r2SCAN ΔSCF on HSE06 geometries run on SiO₂/Si₀.₇₅Ge₀.₂₅(001) stack with the Si₀.₇₅Ge₀.₂₅ coherently strained to silicon, Ge atom (bonded to 3 Si at 2.42 to 2.58 Å; 2.0 Å from the defect's centre; 6.3 Å into the Si0.75Ge0.25 from the interface) at a Ge vacancy (charge 0; 7.7 Å into the Si0.75Ge0.25 from the interface) in a stack (remark: atoms' shifts narrowly missed their lab check; one small model of the interface; the alloy is an ordered stand-in) finished: Ge 2p binding energy shift with respect to the same atom without the defect = -0.07 eV
r2SCAN ΔSCF run on beta-Si₃N₄ [P6₃/m, no. 176], complex of silicon-site germanium and silicon-site germanium, charge -2, atom: Ge with 4 N at 1.78 to 1.88 Å, part of the defect (remark: such values missed their lab check) finished: Ge 2p core-level binding energy shift relative to substitutional Ge on the Si site in charge state 0 = -1.19 eV, initial-state component of the Ge 2p XPS chemical shift, referenced to germanium substituting for silicon in the 0 charge state = -1.15 eV, final-state contribution to the Ge 2p core-level shift relative to Ge on the Si site in charge state 0 = -0.04 eV
r2SCAN ΔSCF run on AlN, complex of aluminum-site germanium and nitrogen-site sulfur, charge 0, atom: Ge with 3 N at 2.00 Å, 2 Al at 2.47 to 2.48 Å and 1 S at 2.49 Å, part of the defect (remark: such values missed their lab check) finished: Ge 2p core-level binding energy shift relative to substitutional Ge on the Al site in charge state +1 = -2.19 eV, initial-state component of the Ge 2p XPS chemical shift, referenced to germanium substituting for aluminum in the +1 charge state = -1.85 eV, final-state contribution to the Ge 2p core-level shift relative to Ge on the Al site in charge state +1 = -0.34 eV
PBEsol ΔSCF on r2SCAN geometries run on m-ZrO₂, complex of zirconium-site germanium and zirconium-site tantalum, charge -1, atom: Ge with 3 O at 1.93 to 2.03 Å, part of the defect (remark: such values missed their lab check) finished: Ge 2p core-level binding energy shift relative to substitutional Ge on the Zr site in charge state 0 = -1.83 eV
r2SCAN ΔSCF on HSE06 geometries run on coherent Si₀.₅Ge₀.₅/Si(001) heterostructure with Si₀.₅Ge₀.₅ strained to the substrate, Ge atom (bonded to 2 Si at 2.39 to 2.62 Å and 2 Ge at 2.45 to 2.51 Å; 3.5 Å from the defect's centre; 2.4 Å into the Si0.5Ge0.5 from the interface) at a Ge vacancy (charge -2; 4.9 Å into the Si0.5Ge0.5 from the interface) in a stack (remark: atoms' shifts narrowly missed their lab check; one small model of the interface) finished: ΔBE(Ge 2p) vs. the interior average of defect-free Si₀.₅Ge₀.₅ = -0.81 eV
HSE06 ΔSCF run on pseudomorphic Ge on Si(001), Ge atom (bonded to 2 Si at 2.41 to 2.57 Å and 2 Ge at 2.44 Å; 4.2 Å from the defect's centre; 0.6 Å into the Ge from the interface) at interstitial H (charge -1; 1.9 Å into the Si from the interface) in a stack (remark: atoms' shifts narrowly missed their lab check; one small model of the interface) finished: Ge 2p binding energy shift with respect to the same atom without the defect = -0.67 eV
PBEsol ΔSCF on r2SCAN geometries run on 4H-SiC [P63mc], F on C's site next to Ge on Si's site, 4H polytype, charge +1, on the C site with 4 Si at 1.89 Å and the Si site with 4 C at 1.89 to 1.90 Å, atom: Ge with 3 C at 1.95 to 2.05 Å, part of the defect (remark: such values missed their lab check) finished: Ge 2p core-level binding energy shift relative to substitutional Ge on the Si site in charge state 0 = -0.08 eV
r2SCAN ΔSCF run on Ge, complex of an arsenic substitutional and an indium substitutional, at the measured lattice, charge 0, atom: Ge with 3 Ge at 2.42 to 2.43 Å and 1 In at 2.55 Å, 2.6 Å from the defect (remark: such values missed their lab check; one k-point can split like atoms by about 0.3 eV) finished: Ge 2p core-level shift relative to the perfect crystal = -0.38 eV, initial-state component of the germanium 2p XPS chemical shift, referenced to the defect-free host = -0.36 eV, final-state term of the Ge 2p CLS (referenced to the defect-free bulk) = -0.02 eV